First-principles data

## BeO (space group P42/mnm), Au substituting for Be, 1 in 32
DFT-HSE06 results
unit-cell edge length a: 4.653 angstrom
unit-cell edge length c: 2.708 angstrom
average nearest-neighbor distance at the 4-coordinate dopant site: 2.077 angstrom
relative change in volume per atom: 3.606 %

## In4HgP4S (space group R3m, #160)
DFT-r2SCAN results
unit-cell edge length a: 4.177 angstrom
unit-cell edge length c: 51.27 angstrom